When a Zn atom (bonded to 4 O; 3.25 Å from the defect) at an O vacancy (charge 0; the missing O was bonded to 2 In and 2 Zn; nearest metals In at 1.5 Å, Zn at 1.8 Å, Zn at 2.2 Å, Ga at 3.0 Å and In at 3.1 Å) in amorphous InGaZnO_x (In/Ga/Zn molar ratio 1/1/4) is calculated with HSE06 on r²SCAN geometries (remark: such values missed their lab check; a learned potential made the glass), the ⁶⁷Zn quadrupole coupling C_Q (eQV_zz/h) is 39.7 MHz.
We ran ωB97M-V/SMD//B3LYP-D4 on the second intermediate in the aqueous cleavage of the Si-O bond of Si(OH)3-OGe(OH)3 (a cluster model of SiGe's oxide) by HF with H3PO4 (3 further explicit waters, etchant at 1 mol/L, its parts already together, associative path; at this point: adduct) and found that its Wiberg bond index of the Si–O bond to the leaving group is 0.38, its partial charge on the central Si from IAO population analysis is 1.94 e, its charge of the departing O atom in the intrinsic atomic orbital basis is -0.81 e and its Si–F Wiberg index for the newly created bond is 0.54.
When an O atom (bonded to 2 Ga and 2 Zn; to 2 Ga and 1 Zn without the defect; 3.59 Å from the defect) at an O vacancy (charge +2; the missing O was bonded to 2 Ga and 1 Zn; nearest metals Zn at 2.1 Å, Ga at 2.1 Å, Ga at 2.5 Å, Ga at 3.1 Å and Ga at 3.7 Å) in amorphous GaZnO_x (Ga/Zn = 1/1) is calculated with LAK on r²SCAN geometries (remark: such values missed their lab check; a learned potential made the glass; includes a lasting rearrangement of the glass), the ¹⁷O C_Q is 2.43 MHz.
When the gas-phase formation of Hf(CH<sub>3</sub>)<sub>4</sub> and Al(CH<sub>3</sub>O)(CH<sub>3</sub>)<sub>2</sub> from Hf(CH<sub>3</sub>O)(CH<sub>3</sub>)<sub>3</sub> and Al(CH<sub>3</sub>)<sub>3</sub> via ligand exchange is calculated with PBE0-D3(BJ)//ωB97X-D3(BJ) (remark: not checked against measurements), the ΔH of reaction at 298 K is 52.4 kJ mol⁻¹.
We ran optB88-vdW//rev-vdW-DF2 on breakdown of COOH already adsorbed on iridium (100) into CO* and OH* (remark: not checked against measurements) and found that its energy change of the surface reaction, each species adsorbed on its own is -0.71 eV.
We ran HSE06+D3(BJ) on S-on-O substitution near the interface between an amorphous HfO<sub>2</sub> overlayer and a WS<sub>2</sub> monolayer (1.3 Å into the amorphous HfO2 from interface 1, at a site bonded to 3 Hf) (remark: one site in one model; includes a wider rearrangement of the stack; this method missed its lab check; includes rebonding) and found that its mass-weighted atomic displacement on charge capture or emission, ΔQ (+2/0) is 11.7 amu^½ Å.
When an O atom (bonded to 3 In and 1 Zn; 3.80 Å from the defect) at interstitial H (charge +1; as a hydroxyl; nearest metals In at 2.4 Å, Zn at 2.5 Å, In at 2.6 Å, In at 2.7 Å and In at 3.0 Å) in amorphous In-Ga-Zn oxide (In:Ga:Zn = 5:1:6) is calculated with r2SCAN (remark: such values missed their lab check; a learned potential made the glass), the ¹⁷O C_Q is 3.21 MHz and the electric-field-gradient (EFG) asymmetry η is 0.21.
We ran HSE06 on r²SCAN geometries on an O atom (bonded to 1 In and 3 Ga; 3.08 Å from the defect) at an O vacancy (charge 0; the missing O was bonded to 2 In and 1 Ga; nearest metals Ga at 1.5 Å, In at 1.8 Å, In at 2.3 Å, Ga at 3.4 Å and Ga at 3.4 Å) in amorphous InGaO_x (In/Ga = 1/2) (remark: such values missed their lab check; a learned potential made the glass) and found that its ¹⁷O C_Q is 3.32 MHz.
When the (O<sub>i</sub> + Al<sub>Si</sub>) complex in Si (net spin 1 μB at charge 0 and 0 μB at charge -1) is calculated with HSE06 (remark: one charge is never the lowest (negative U); such energies were too low in their lab check), the vertical luminescence energy for conduction-band electron capture, initial defect charge 0 is 0.68 eV and the vertical optical transition energy for hole ionization at q = 0 is 0.46 eV.
When the (V<sub>Al</sub> + Si<sub>Al</sub>) complex in AlN (charge +1, spin 3/2, about C1 symmetry, nucleus: Si with 4 N at 1.70 to 1.79 Å, part of the defect, 5.02 Å from the atom with the most spin) is calculated with PBEsol on HSE06 geometries (remark: the ground state is unsure; the isotropic part lacks core polarization), the ²⁹Si isotropic hyperfine coupling constant is 3.73 MHz and the anisotropic HF interaction constant b for ²⁹Si (defined by A∥ = a + 2b) is -0.19 MHz.
We ran HSE06 on r²SCAN geometries on an O atom (bonded to 2 Ga and 1 Zn; 2.69 Å from the defect) at an O vacancy holding one H (charge -1; as H on metal; the missing O was bonded to 2 Ga and 1 Zn; nearest metals Ga at 1.6 Å, Ga at 1.6 Å, Zn at 2.3 Å, Ga at 2.9 Å and Ga at 3.1 Å) in amorphous Ga-Zn oxide (Ga:Zn = 5:1) (remark: such values missed their lab check; a learned potential made the glass; metals trap two of the electrons) and found that its ¹⁷O C_Q is 5.91 MHz.
We ran harmonic transition-state theory on optB88-vdW//rev-vdW-DF2 on SiHCl<sub>3</sub>* → SiCl<sub>3</sub>* + H* on Cl-precovered, Si-terminated TaSi<sub>2</sub>(10-12) (7.9 Cl/nm²) (1.53 nm² cell) (remark: the same calculation in rev-vdW-DF2 missed its lab check on clean surfaces' barriers; the surface itself rearranges; counts from the reactant's rearranged layer; the top may be too high, as its layer is in a higher form than the reactant's; may include a further rebuilding of the surface; may be too fast, as any rise to the separated fragments isn't counted) and found that its decadic logarithm of the reactive sticking coefficient at 300 °C in the absence of blocking by the layer is -13.2.
We ran optB88-vdW on rev-vdW-DF2 geometries on an ordered monolayer of the carboxylic acid C5H10O2 (R-COOH → RCOO* + H*, R = butyl, H* on a surface anion) on pristine RuO<sub>2</sub>(110) (5.1 molecules per nm², 2 per cell) (remark: this kind of calculation missed its lab check; r2SCAN+rVV10's magnetism here may be an artefact; such changes were mostly too negative; noisy by about 0.05 eV; not every molecule is bonded to the surface; protons moved, so the layer isn't quite the equation's product; without spin, though the layer may be magnetic) and found that its work function shift relative to the uncoated surface is -1.33 eV.
When the reaction Ge-Ge + H2 → Ge-H + H-Ge of one molecule with one Ge-Ge bond in GeSe glass (at one 2.55 Å bond picked as typical, with the attacked Ge bonded to 2 Se and 2 Ge, and the leaving Ge to 3 Se and 1 Ge at angles of 105°, 115° and 132° to the bond) is calculated with r²SCAN+rVV10 (remark: a learned potential made the glass; includes a lasting rearrangement of the glass), the zero-point vibrational energy correction for the pre-reactive complex with respect to the separated molecule and glass is 0.13 eV and the ZPE correction to the reaction energy (from the gas-phase molecule and pristine glass) is 0.14 eV.
When gaseous BMe(NH2) (name: amido(methyl)boron) is calculated with binary-encounter-Bethe (BEB) theory on G0W0 levels//ωB97X-D3(BJ) (remark: not checked against measurements), the total electron-impact ionization cross section Q<sub>ion</sub>(8 eV) is 0.0569 Å², the total electron-impact ionization cross section Q<sub>ion</sub>(10 eV) is 0.355 Å², the total electron-impact ionization cross section Q<sub>ion</sub>(12 eV) is 0.683 Å², the total electron-impact ionization cross section Q<sub>ion</sub>(15 eV) is 1.50 Å², the total electron-impact ionization cross section Q<sub>ion</sub>(20 eV) is 3.27 Å² and the total electron-impact ionization cross section Q<sub>ion</sub>(30 eV) is 5.83 Å².
When Ru (P63/mmc) (in biaxial tension in (11-20), equal strains in the plane, free along its normal) is calculated with RPBE, the mean in-plane true stress σ<sub>∥</sub> (biaxial ε = 0.8%) is 4.89 GPa, the mean in-plane true stress σ<sub>∥</sub> (biaxial ε = 2%) is 11.7 GPa, the mean in-plane true stress σ<sub>∥</sub> (biaxial ε = 4%) is 21.3 GPa and the mean in-plane true stress σ<sub>∥</sub> (biaxial ε = 6%) is 28.9 GPa.
We ran r²SCAN + T-matrix and Boltzmann transport on Ta on Al's site in AlSb (F-43m) (neutral, 2 unpaired electrons, 1e20 defects/cm³) (remark: this method missed its lab check; leaves out scattering by the defect's spin or reorientation) and found that its mean defect-induced phonon scattering rate at 0.5 THz is 0.17 ns⁻¹, its mean defect-induced phonon scattering rate at 1 THz is 5.3 ns⁻¹, its mean defect-induced phonon scattering rate at 1.5 THz is 120 ns⁻¹, its mean defect-induced phonon scattering rate at 2 THz is 70 ns⁻¹ and its mean defect-induced phonon scattering rate at 3 THz is 41 ns⁻¹.
When the reaction GaCl3(g) + H* → GaCl2* + HCl(g) (exchange with a surface group; the two bonds swap partners) at a surface Ge atom on H-covered Ge(110) (1.36 nm² cell) is calculated with rev-vdW-DF2//r²SCAN+rVV10 (remark: not checked against measurements), the activation energy from the adsorbed state is 1.30 eV, the transition state energy with respect to the isolated reactants is 0.65 eV, the reverse barrier from the adsorbed products is 0.88 eV and the overall kinetic barrier for reaction and desorption (largest cumulative climb between any state and a later one) is 1.30 eV.
When an O atom (bonded to 3 In and 1 Ga at 1.85 to 2.59 Å) in amorphous InGaZnO_x (In/Ga/Zn molar ratio 3/1/1) (defect-free, quenched sample 8) is calculated with HSE06 on r²SCAN geometries (remark: such values missed their lab check; a learned potential made the glass), the ¹⁷O C_Q is 3.42 MHz.
We ran rev-vdW-DF2 on SiI2OC(CH3)(CHC(CH3)(O)) adsorbed on Ni/Si-terminated NiSi(010) (axes b < a < c) (remark: this method missed its lab check) and found that its formation energy w.r.t. CH<sub>4</sub>(g), H<sub>2</sub>O(g), SiH<sub>4</sub>(g), HI(g) and H<sub>2</sub>(g) is 0.12 eV.
When the reaction N(g) → N(surface) on clean CoSi<sub>2</sub>(111) (Si-Co-Si trilayer at the surface) after uptake of 8.2 N/nm² (1.10 nm² cell) is calculated with r²SCAN+rVV10 (remark: not checked against measurements; a rebuilt layer, which a real surface needn't reach), the average reaction energy from zero to this coverage is -5.93 eV.
We ran HSE06 on Ru<sub>Ti</sub> in rutile (O<sub>2</sub>Ti) (charge +2, spin 1, about C2 symmetry, nucleus: Ti with 6 O at 1.83 to 2.12 Å, 3.04 Å from the atom with the most spin, mean of 2 alike) (remark: hardly checked against measurements for such a metal) and found that its principal value of A(⁴⁷Ti) with the smallest magnitude is -4.13 MHz, its ⁴⁷Ti hyperfine matrix eigenvalue with the second-largest absolute value is -4.62 MHz, its ⁴⁷Ti principal hyperfine coupling constant (largest in magnitude) is -6.63 MHz and its core spin-polarisation contribution to the ⁴⁷Ti Fermi contact term is 0.02 MHz.
We ran r²SCAN+rVV10 on the band of the bend of OH bonded to three Hf (mixed with the antisymmetric Mo-O stretch of O bonded to Hf and Mo; motion of the slab's own bonds; the lower in wavenumber of 2 such; one mode per cell) at the reacting site after the step O-H* + O-MoO2Cl* → (O)2MoO2* + HCl (earlier: MoO2Cl2 binds at O-H and loses Cl as HCl) on hydroxylated m-HfO<sub>2</sub>(-111) surface (OH coverage: 2.3 nm⁻² terminal, 2.3 nm⁻² bridging) (1.3 nm² cell) (remark: other bonds also changed, which the equation doesn't show; the product may have lower forms; less sure, as it couples to atoms that were held) and found that its portion of the band attributable to the stated motion is 34 %.
We ran PBEsol on HSE06 geometries on Pd<sub>Ga</sub> in GaN (charge +1, spin 1, about C3v symmetry, nucleus: Ga with 4 N at 1.93 to 1.94 Å, 3.24 Å from the atom with the most spin, mean of 6 alike) and found that its e²qQ/h for ⁶⁹Ga is 7.06 MHz and its net unpaired spin inside the atomic Voronoi polyhedron is 0.009 electrons.
When transition state 3 of HF<sub>2</sub>⁻/NH<sub>4</sub>⁺ attack on the W-O bond of the WO<sub>3</sub> model cluster WO<sub>2</sub>(OH)-OWO<sub>2</sub>OH in water (3 further explicit waters, etchant at 1 mol/L, its parts already together, a path on which the metal first binds the new group; at this point: W-O breaks) is calculated with B3LYP-D4/C-PCM (remark: the vibrations don't confirm a saddle), the magnitude of the unstable-mode frequency is 24 cm^-1.
When Sc on Si's site next to vanadium (V, which isn't a vacancy) on Si's site in 4H-SiC (P63mc) (4H polytype, charge -1, spin 1/2, on the quasi-cubic site of Si and the quasi-cubic site of Si, about C1 symmetry, nucleus: Sc with 4 C at 2.10 to 2.14 Å, part of the defect, 3.09 Å from the atom with the most spin) is calculated with HSE06 (remark: not checked against measurements), the e²qQ/h of ⁴⁵Sc is -7.80 MHz and the EFG asymmetry (V<sub>xx</sub> − V<sub>yy</sub>)/V<sub>zz</sub> is 0.32.
When K diffusion via vacancies in RuTi (Pm-3m) (on Ti's site, paired with a vacancy of Ti) is calculated with r2SCAN (remark: not checked against measurements; an upper bound; activation energies built on it missed their lab check), the migration barrier in all three dimensions is 2.74 eV and the maximum saddle-point energy of the dopant-moving jumps, with the lowest dopant–vacancy pair as zero is 0.66 eV.
We ran rev-vdW-DF2//r²SCAN+rVV10 on the etch step COF2(g) → COF (on 1 Al and 1 O) + F (on 1 Al), with the surface's O-Al parted (COF2 breaking its C-F bond) on bare a-Al<sub>2</sub>O<sub>3</sub> (1.11 nm² cell) (remark: not checked against measurements; one patch of a glass that a learned potential made; the path starts from an adduct; the saddle covers only a later part of the step) and found that its activation energy from the adsorbed state is 0.02 eV and its barrier height relative to the separated reactants is -1.49 eV.
We ran r²SCAN ΔSCF on r²SCAN+rVV10 geometries on an O atom (in HO2; bonded to O, and to 2 Zn of the surface) of the adsorbed product of the step OH* + H2O2 → OOH* + H2O on ZnO(0001) (wurtzite, hydroxylated, 5.6 bridging OH/nm²) (coverage 0.92 per nm²) (remark: the slab has an unscreened polarization field; the slab's own field lowers the top's lines by roughly 0.2 eV against the substrate's; the product may have lower forms) and found that its initial-state component of the O 1s binding energy shift with respect to the substrate line is 0.81 eV.
We ran transition-state theory on rev-vdW-DF2 on r²SCAN+rVV10 geometries on one P atom on free-standing monolayer h-BN with a four-atom hole (one N and its three neighbours) whose 6 rim atoms are replaced by O (remark: not checked against measurements; the atom probably desorbs more easily than it passes; assumes that the spin changes freely; rough, by a factor of ten or more; no tunnelling) and found that its log₁₀ of the rate in s⁻¹ of crossing the membrane's permeation barrier from the landing site (T = 25 °C) is -19.9 and its log₁₀ of the rate in s⁻¹ of crossing the membrane's permeation barrier from the landing site (T = 400 °C) is -2.7.
We ran harmonic transition-state theory on rev-vdW-DF2 on the reaction Rh(CH2CHCHCH2)(Cp)* → Rh(Cp)* + CH2CHCHCH2* on Rh(211) (remark: this method missed its lab check on barriers; an adsorbate's ring lies on the surface, and has nearly left its metal; DFT didn't follow the whole path) and found that its log10 of the backward rate constant in site⁻¹ s⁻¹ at 300 °C and unit coverages is 0.8.
When an O atom (bonded to 3 In and 1 Zn; to 3 In and 2 Zn without the defect; 2.33 Å from the defect) at an O vacancy (charge +2; the missing O was bonded to 3 In and 1 Ga; nearest metals In at 2.2 Å, In at 2.3 Å, In at 2.5 Å, Ga at 2.6 Å and Ga at 3.1 Å) in amorphous InGaZnO_x (In/Ga/Zn molar ratio 2/1/3) is calculated with r2SCAN (remark: such values missed their lab check; a learned potential made the glass; the sign means little, as η is near 1), the ¹⁷O C_Q is -2.24 MHz and the electric-field-gradient (EFG) asymmetry η is 0.95.